Calculated properties

reaction Ru(Me-amd)2(CO)2* → Ru(CH3NC(CH3)NCH2)(Me-amd)(CO)2* + H* on Ru(0001) precovered with 5.0 H per nm², 1.59 nm² cell, Me-amd: N,N'-dimethylacetamidinate by harmonic transition-state theory on RPBE//rev-vdW-DF2 (remark: the search may have missed a lower arrangement of the layer; may be too fast, as any rise to the separated fragments isn't counted) → base-10 logarithm of the forward reaction rate constant in s⁻¹ at 200 °C 9.2, base-10 logarithm of the forward reaction rate constant in s⁻¹ at 300 °C 9.9, base-10 logarithm of the forward reaction rate constant in s⁻¹ at 400 °C 10.4, log10(reaction probability per collision from the gas) at 300 °C, site blocking by the layer ignored -10.7
ordered Hf0.5Zr0.5O2 (Pc), Y(Hf) center, polar orthorhombic phase, Hf and Zr in alternate (001) planes, charge +1, spin 1, about C1 symmetry, nucleus: Y with 7 O at 2.15 to 2.40 Å, part of the defect, 4.63 Å from the atom with the most spin by hybrid DFT (HSE06) (remark: a lower, rearranged state exists; the defect's images may have set the spin's place) → spin density integrated over the atom's Voronoi cell 0.003 electrons, N_p↑ − N_p↓ in the atom's PAW sphere 0.006 electrons, f-orbital spin population in the atom's PAW sphere 0.002 electrons
bare monoclinic-phase HfO2(-111), reaction Si2H6 → SiH3* + SiH3* (dissociative adsorption), 1.31 nm² cell by r2SCAN+rVV10 → calculated gap between the highest occupied and lowest unoccupied levels of the unreacted thin slab (surface states included) 4.52 eV, calculated energy gap of the thin slab including surface states with the products bound to the surface 3.06 eV
reaction Al(CH3)* → Al* + CH3* on Al/Rh-terminated RhAl(110) precovered with 5.9 Al(CH3) per nm², 1.01 nm² cell by r2SCAN+rVV10//rev-vdW-DF2 (remark: the same calculation in rev-vdW-DF2 missed its lab check on clean surfaces' barriers; the barrier may be too high, as the path starts above the reactants' lowest state; the saddle has no imaginary mode on a rigid slab) → forward barrier E_a,fwd, referenced to the adsorbed reactant 2.11 eV, transition-state energy relative to that on the clean surface, both referenced to the gas phase 1.38 eV
elemental rhodium (Fm-3m), crystal surface cut parallel to the (11 9 -1) plane, unreconstructed, vicinal to (110) by RPBE on rescaled PBEsol geometries (remark: not checked against measurements) → specific surface energy 2.20 J/m²
amorphous indium gallium zinc oxide with an atomic ratio of In:Ga:Zn = 5:1:6, O atom (bonded to 3 In and 1 Zn; 2.38 Å from the defect) at interstitial H (charge -1; as a hydroxyl; nearest metals Zn at 2.3 Å, In at 2.5 Å, Ga at 2.8 Å, In at 3.0 Å and Zn at 3.2 Å) by HSE06 on r2SCAN geometries (remark: such values missed their lab check; a learned potential made the glass; it may ionize in a larger cell; metals trap two of the electrons, and in HSE06 such forms are almost never as stable as charge +1; includes a lasting rearrangement of the glass) → nuclear quadrupole coupling constant C_Q of ¹⁷O 2.01 MHz
C2H2 adsorbed on Al-terminated NiAl(100) by detailed balance with unit sticking on RPBE//rev-vdW-DF2 (remark: the same calculation in rev-vdW-DF2 missed its lab check on binding energies) → log10(k_des/s⁻¹) at 200 °C -9.6, log10(k_des/s⁻¹) at 300 °C -5.0, log10(k_des/s⁻¹) at 400 °C -1.7
Ti2CN (I41/amd), Fe on N's site, an ordered alloy by RPBE on r2SCAN geometries (remark: not checked against measurements) → defect formation energy of dissolved Fe, chemical potentials set by bulk Fe and N2 6.01 eV
the reaction CH3CHCHC* → CH3CCHC* + H* on Ir(100) by RPBE//rev-vdW-DF2 (remark: not checked against measurements) → energy change of the surface reaction, each species adsorbed on its own -0.05 eV
amorphous In-Ga-Zn oxide (In:Ga:Zn = 1:4:1), O atom (bonded to 1 In, 2 Ga and 1 Zn; 2.37 Å from the defect) at an O vacancy (charge +2; the missing O was bonded to 1 In, 2 Ga and 1 Zn; nearest metals Ga at 1.9 Å, Zn at 2.2 Å, In at 2.3 Å, Ga at 2.4 Å and Ga at 3.5 Å) by LAK on r2SCAN geometries (remark: such values missed their lab check; a learned potential made the glass; includes a lasting rearrangement of the glass) → nuclear quadrupole coupling constant C_Q of ¹⁷O 3.02 MHz
2D NbOI2 (monolayer, NbOI2 prototype), at +4% biaxial strain, relaxed from a polar start by DFT-LDA (remark: the same calculation in r2SCAN+rVV10 missed its lab check) → polar metal displacement d_M along the metal–oxygen chain 0.186 angstrom
wurtzite aluminium nitride (P6_3mc), Cl(N) center, net spin 0 μB at charge +2 and 1 μB at charge +1 by hybrid DFT (HSE06) (remark: from an extrapolated curve; such values missed their lab check) → energy released on relaxing charge state +1 from the equilibrium geometry of charge state +2 to its own 1.09 eV, mean number of phonons emitted (Huang–Rhys factor) on relaxing in charge state +1 from the charge +2 geometry 18
aqueous-phase OH⁻ attack cleaving the B–O linkage of a B(OH)2-OSi(OH)3 cluster representing borosilicate glass, 2 further explicit waters, etchant at 1 mol/L, associative path by B3LYP-D4/C-PCM (remark: this method missed its lab check) → ΔG(lower → upper point) at T = 25 °C using the barrier-determining pair from ωB97M-V 47.3 kJ mol⁻¹
clean silver (111) surface, ordered monolayer of the phosphonic acid C12H11O3P (R-PO(OH)2 → RPO3H* + ½ H2, R = biphenyl-4-yl), 3.97 molecules per nm², 2 per cell by optB88-vdW on rev-vdW-DF2 geometries (remark: not checked against measurements; noisy by about 0.05 eV) → work function Φ of the uncoated substrate 4.81 eV
a shorted capacitor of wurtzite Al0.75Y0.25N (0001) between Zr(0001) electrodes, 8 cation planes thick, ordered alloy with zigzag chains of the rarer cation, hcp Zr strained to fit the film, single domain by RPBE on r2SCAN+rVV10 geometries (remark: the same calculation in HSE06 missed its lab check; an interface reacted; a band edge is near the Fermi level in r2SCAN+rVV10, so carriers may spill into the film) → Φ_n (P pointing away from the interface) 0.07 eV, electron Schottky barrier height with polarization pointing toward the interface 1.20 eV, E_F − E_V at the interface that the polarisation points away from 2.77 eV, φ_Bp at the interface where P points from the film into the electrode 1.65 eV
bare anatase TiO2(101), surface Ti atom (bonded to 5 O, and to Cl of the adsorbate; 0.8 Å below the adsorbate-free surface's top heavy atom) beside intact adsorbed Cl2, coverage 0.86 per nm² by r2SCAN on r2SCAN+rVV10 geometries → ground-state QTAIM charge of Ti 2.26 e, Bader atomic charge q(Ti) in the core-hole final state, hole charge counted 2.06 e
single Sb adatom on β-Si3N4(10-10) with 4.5 NH2 and 4.5 NH per nm², unreacted with the surface by rev-vdW-DF2 (remark: the same calculation in r2SCAN+rVV10 missed its lab check) → adatom binding energy E_b, free-atom reference (positive = bound) 0.57 eV
the aqueous cleavage of the Si-O bond of Si(OH)2F-OSi(OH)3 (a cluster model of SiO2) by H3PO4, no further explicit waters, etchant at 1 mol/L, associative path by r2SCAN-D4/SMD//B3LYP-D4 (remark: this method missed its lab check) → reactant-complex free energy at 25 °C, referenced to the free reactants -5.9 kJ mol⁻¹, relative Gibbs energy of TS1 (Si-O formation, 25 °C, separated reactants taken as zero) 23.8 kJ mol⁻¹, Gibbs energy change from the separated reactants to the first intermediate (adduct) at 25 °C 16.6 kJ mol⁻¹, relative free energy of the second transition structure (H transfer) at 25 °C, with the sum of the isolated reactants set to zero 52.1 kJ mol⁻¹, ΔG of the second intermediate vs. separated reactants (adduct, 25 °C) 50.9 kJ mol⁻¹, G(TS3, Si-O breaking) − ΣG(isolated reactants) at 25 °C 53.4 kJ mol⁻¹
bimolecular gas-phase exchange Sn(CH3)4 + AlCl3 → Sn(CH3)3Cl + Al(CH3)Cl2 by ωB97M-V//ωB97X-D3(BJ) → Eckart transmission coefficient for the highest-energy transition state at 100 °C 1, Eckart transmission coefficient for the highest-energy transition state at 200 °C 1, Eckart transmission coefficient for the highest-energy transition state at 300 °C 1, Eckart transmission coefficient for the highest-energy transition state at 400 °C 1
GaAs(100)-(2×2), ending in As dimers with one H each, C atom (in C5H16NSi, which has no bond to the surface; bonded to 3 H and Si; C-Si 1.86 Å) of reacted SiMe3(NMe2) (turned into C5H16NSi (with H from the slab, with no bond to the surface)), coverage 0.78 per nm² by PBEsol ΔSCF on r2SCAN+rVV10 geometries (remark: its lab check passed, but had no case like this; other products may be lower) → C 1s core-level binding energy (CLBE, from the surface's pre-adsorption vacuum level, aligned to one measured peak) 290.79 eV
second transition state in the aqueous cleavage of the Si-O bond of SiF3-OAl(OH)3⁻ (a cluster model of a silicate of Al) by OH⁻, 3 further explicit waters, etchant at 1 mol/L, associative path; at this point: 2 H transfers by B3LYP-D4/C-PCM (remark: continuum solvation is poor at so high a charge) → length of the Si–O bond to the leaving group 1.608 angstrom, imaginary-mode frequency ν_i (magnitude) 792 cm-1
gaseous IrO2I, name: iododioxoiridium by binary-encounter-Bethe (BEB) theory on G0W0 levels//ωB97X-D3(BJ) (remark: not checked against measurements) → 10 eV total electron ionisation (EI) cross-section 0.0430 Å², 12 eV total electron ionisation (EI) cross-section 0.647 Å², 15 eV total electron ionisation (EI) cross-section 2.30 Å², 20 eV total electron ionisation (EI) cross-section 5.23 Å², 30 eV total electron ionisation (EI) cross-section 9.20 Å², 50 eV total electron ionisation (EI) cross-section 12.4 Å²
diffusion of the O interstitial or interstitialcy along the (0001) twin boundary in WC-type TaN by RPBE (remark: not checked against measurements) → segregation energy relative to the same defect in bulk TaN (negative = favourable) 0.11 eV
clean bixbyite In2O3(111), reaction InCl3(CO)2* + 3 H* (on O) → In vacancy holding 3 H + InCl3(CO)2(g) at a top In atom (originally bonded to 5 O), 1.78 nm² cell by HSE06-D3(BJ)//r2SCAN+rVV10 (remark: not checked against measurements; a state may be metastable) → desorption energy (E_des) of the etch product 2.88 eV
TiTaN2 (I4_1/amd), interstitial vanadium diffusion, an ordered alloy by optB86b-vdW on r2SCAN geometries (remark: not checked against measurements) → activation energy for migration in three dimensions 0.81 eV, formation energy of the highest transition state for V migration, referenced to bulk V 7.19 eV
hydroxylated alpha-Al2O3 (0001) carrying 15.3 × 10¹⁴ bridging OH/cm², gain peak (mostly the O-H stretch of hydrogen-bonded OH bonded to two Al) in the infrared difference spectrum (after less before, reacting groups only, field normal to the surface, 20 cm-1 line width) of the step O-H* + O-HfCl3* → (O)2HfCl2* + HCl (earlier: HfCl4 binds at O-H and loses Cl as HCl), 1.4 nm² cell by r2SCAN+rVV10 (remark: such values missed their lab check in r2SCAN+rVV10; the product may have lower forms) → harmonic frequency 3607 cm-1
reaction of MoI4 with HCl to form MoClI3 and HI in the gas phase by PW6B95-D3(BJ)//ωB97X-D3(BJ) (remark: the same calculation in ωB97M-V missed its lab check on activation energies; part of the path wasn't followed, so the barrier may be higher) → Δ‡H at 298 K (triplet PES, referenced to separated reactants) 42.6 kJ mol⁻¹
vacuum-separated Hf0.5Zr0.5O2 (-111) slab containing 6 cation layers and constructed from the monoclinic structure (space group P21/c), Hf and Zr in alternate planes, with 2 H2O taken up on each face, doped with 2 La for Hf and 1 O vacancy per 44 Å² cell, dopants in the outermost cation layer at the face with the higher vacuum level before doping by r2SCAN+rVV10 (remark: this method missed its lab check; includes a lasting rearrangement of the host) → E_seg(La) relative to mid-slab sites (negative if the segregated site is preferred) -1.135 eV per La
non-crystalline In-Zn oxide of metal composition In:Zn = 1:2, O atom (bonded to 1 In and 3 Zn; 3.30 Å from the defect) at interstitial H (charge -1; as a hydroxyl; nearest metals Zn at 2.2 Å, Zn at 2.2 Å, Zn at 2.6 Å, In at 2.7 Å and In at 2.9 Å) by DFT (r2SCAN) (remark: such values missed their lab check; a learned potential made the glass; it may ionize in a larger cell; metals trap two of the electrons, and in HSE06 such forms are almost never as stable as charge +1) → nuclear quadrupole coupling constant C_Q of ¹⁷O -1.46 MHz, quadrupolar asymmetry 0.38
5-fold site on the GaF3(01-12) surface, top Ga atom (originally bonded to 5 F) carrying 3 acnac (the surface has 3 F fewer; acnac = 4-iminopent-2-en-2-olate), 2.01 nm² cell by r2SCAN+rVV10 (remark: a state may be metastable) → Bader charge on Ga 1.92 e, total ligand charge from Bader analysis -1.41 e, outward displacement of the Ga atom 3.03 angstrom, bond length from the Ga atom to its nearest bonded surface atom 2.23 angstrom, number of unbroken bonds between the Ga atom and the surface 2
SiFI2(a) → SiFI(a) + I(a) on CoSi2(110)-Co/Si by r2SCAN+rVV10//rev-vdW-DF2 (remark: not checked against measurements) → energy change of the surface reaction, each species adsorbed on its own -0.32 eV
clean Cu(111) dosed with 9.1 Cl atoms per nm², one impact of a neutral 35 eV Ar atom, incident along the normal, on a line that passes 0.84 Å from Cl 1.6 Å above the top and 0.17 Å from Cu 0.4 Å below the top, slab at 0 K, at the moment of the greatest force on the projectile by r2SCAN molecular dynamics (remark: one trajectory, not a mean) → force acting on the projectile 31.3 eV/Å, projectile KE 17.81 eV